wurtzite GaN (P63mc), B on Ga's site next to a vacancy of Ga, charge -1, spin 1, about C1 symmetry, nucleus: Ga with 4 N at 1.92 to 1.95 Å, 3.98 Å from the atom with the most spin
functional: PBEsol on HSE06 geometries
remark: the isotropic part lacks core polarization
isotropic hf interaction constant a of ⁶⁹Ga: -37.8 MHz
b(⁶⁹Ga) (axial hf term, A∥ = a + 2b): 1.48 MHz